Calculated properties

PW91 predicts that AlGa2N3 (P3m1) (P3m1 order with 17% unlike pairs) (remark: doubtful: it includes the strain energy of another functional's geometry) has an energy measured from that of the P3m1 ordering with an unlike-pair fraction of 33% of -0.866 meV/atom. DFT-PBEsol predicts that InAlSb2 (P3m1) (P3m1 order with 17% unlike pairs) has an energy measured from that of the P3m1 ordering with an unlike-pair fraction of 33% of 0.828 meV/atom.